Computed values

tetragonal (P42/nmc) ZrO2 with Si on 3.12% of the cation sites, stress-free, one quasi-random Zr31SiO64 cell by HSE06 on r2SCAN+rVV10 geometries (remark: not checked against measurements) -> calculated band-gap energy (counting any defect levels) 5.71 eV
gaseous GaF2(OH)⁺, doublet, cation of: difluoro(hydroxo)gallium by ωB97X-D3(BJ) -> zero-point energy 0.424 eV, ω_min (harmonic) 116 cm^-1, maximum harmonic vibrational wavenumber 3591 cm^-1
missing oxygen atom in amorphous Ga-Zn oxide with an Ga-to-Zn atomic ratio of 5:1, 174-atom supercell, sample 6 by HSE06 (relaxed in HSE06) + transition-state theory with r2SCAN prefactors (remark: a learned potential made the glass; not checked against measurements) -> defect diffusivity at 100 °C in charge state +2, as log10(D in cm²/s) -26.4, defect diffusivity at 200 °C in charge state +2, as log10(D in cm²/s) -20.8, defect diffusivity at 300 °C in charge state +2, as log10(D in cm²/s) -17.2, defect diffusivity at 400 °C in charge state +2, as log10(D in cm²/s) -14.6
gaseous Si(OH)(OEt), name: ethoxo(hydroxo)silicon by ωB97M-V//ωB97X-D3(BJ) -> Si 3s contribution to the hole orbital after ionisation without geometry relaxation 43 %, Si 3p contribution to the hole orbital after ionisation without geometry relaxation 28 %, O 2p contribution to the hole orbital after ionisation without geometry relaxation 20 %, r_rms of the orbital vacated on vertical ionisation 1.6 Å
organosilicate glass (SiCOH) with two methyl groups to three Si (modelled as Si27C18O45H54), reaction Si-CH3 + HBr → Si-Br + CH4 of one molecule with one Si-CH3 bond, at one 1.85 Å bond picked for a low product, with the attacked Si bonded to 3 O and 1 C, and the leaving C to 3 H and 1 Si at angles of 111°, 111° and 111° to the bond by r2SCAN+rVV10 (remark: this method missed its lab check on reaction energies; the glass is a bond-switching model) -> overall reaction energy from the separated molecule and glass to the reacted glass and gaseous by-product (negative if exothermic) -1.10 eV
α-cristobalite SiO2(101) surface with a single-silanol density of 4.9 nm⁻², reaction O-SiMe2(NMe2)* + OH → O-SiMe2(OH)* + NMe2 (ligand's substitution by a radical; following O-H* + SiMe2(NMe2)2 → O-SiMe2(NMe2)* + HNMe2; the grafted Si is bonded to one O of the surface), surface supercell of 1.63 nm² by r2SCAN+rVV10 -> difference in zero-point energy between the separated products and the separated reactants (products minus reactants) 0.12 eV
CH3CH2CHCH2 adsorbed on the Ru(0001) surface by r2SCAN+rVV10//rev-vdW-DF2 (remark: the same calculation in rev-vdW-DF2 missed its lab check) -> ΔE_ads (negative for stable adsorption) -1.92 eV, formation energy with CH4(g) and H2(g) as reference states 1.97 eV
gaseous SnH2⁺, doublet, in loosely held pieces, cation of: tin dihydride by ωB97X-D3(BJ) -> harm. freq. (mode 1/3, ascending) 429 cm^-1, harm. freq. (mode 2/3, ascending) 692 cm^-1, harm. freq. (mode 3/3, ascending) 4114 cm^-1
amorphous In-Ga-Zn oxide (In:Ga:Zn = 1:2:1), O atom (neighbours Zn at 1.90 Å (which has 4 O), Ga at 1.98 Å (5 O), In at 2.16 Å (5 O), In at 2.26 Å (5 O); 2.76 Å from the defect) at an O vacancy holding one H (charge -1; as H on metal; the missing O was bonded to 2 In and 1 Ga; nearest metals Ga at 1.6 Å, In at 1.9 Å, In at 2.3 Å, In at 3.2 Å and Zn at 3.3 Å) by r2SCAN (remark: not checked against measurements; a learned potential made the glass; metals trap two of the electrons, and in HSE06 such forms are almost never as stable as charge +1; without the cell's charged background, about 0.2 eV higher per unit of positive charge; with the core hole its sign may differ) -> initial-state chemical shift of the O 1s binding energy from its mean in the defect-free film -0.15 eV, initial-state O 1s core-level shift (CLS) from the same atom's binding energy in the pristine structure -0.54 eV
the gas-phase dissociative ionization e⁻ + MoCpF → MoCp⁺ + F + 2 e⁻ by B2GP-PLYP-D3(BJ)//ωB97X-D3(BJ) (remark: not checked against measurements) -> Eth (thermochemical, 0 K) 12.26 eV
low-density a-InGaZnO4 model with ρ = 5.53 g·cm⁻³, O atom (bonded to 1 In, 1 Ga and 2 Zn; 3.24 Å from the defect) at interstitial H (charge +1; as a hydroxyl; nearest metals Zn at 2.5 Å, Ga at 2.7 Å, In at 2.8 Å, Zn at 2.9 Å and Zn at 3.0 Å) by r2SCAN (remark: such values missed their lab check; a learned potential made the glass) -> C_Q(¹⁷O) 3.05 MHz, quadrupole asymmetry parameter η 0.72
Os (space group #194), Mo at a substitutional site (MoOs) by PBEsol on r2SCAN geometries (remark: not checked against measurements) -> solution energy of Mo relative to bulk Mo -0.35 eV
gaseous SiH2F(NsBu2), name: (di-sec-butylamino)fluorosilane by ωB97M-V//ωB97X-D3(BJ) -> energy change of the cation on relaxation from the neutral geometry -0.47 eV
bare rutile SnO2(110), ordered monolayer of the thiol C8H18S (R-SH → RS* + H*, R = octyl, H* on a surface anion), 4.66 molecules per nm², 2 per cell by BEEF-vdW on rev-vdW-DF2 geometries (remark: this kind of calculation missed its lab check; sensitive to the slab's thickness; such changes were mostly too negative; the slab's gap closes, so charge may pass between its sides) -> coating-induced vacuum level shift without band bending -2.48 eV
reaction Co(PF3)* → Co* + PF3* on Co/Si-terminated CoSi(100) precovered with 15.4 Si per nm², A = 1.17 nm² by optB88-vdW//rev-vdW-DF2 (remark: the same calculation in rev-vdW-DF2 missed its lab check on clean surfaces' barriers; the surface itself rearranges; the layer rearranges into a higher form than its reference, and a lower one may exist; the barrier may be too high, as the path starts above the reactants' lowest state) -> ETS − EIS, with the adsorbed reactant as initial state 0.96 eV, reverse activation barrier from the separately adsorbed products 0.34 eV
the gas-phase dissociative electron attachment e⁻ + GeClI2 → GeI2⁻ + Cl by PBE0-D3(BJ)//ωB97X-D3(BJ) (remark: not checked against measurements) -> Eth (thermochemical, 0 K) 0.40 eV